Simulation summary

formula  symmetry  case  theory  remark  energy to give off N2 [eV per molecule]
AcMnN<sub>2</sub>  Cmce  -  DFT (r2SCAN)  the crystal is unstable  2.92
Co3MoN4  P-43m  species: N2, start: crystal  DFT (r2SCAN)  the crystal is unstable  -0.65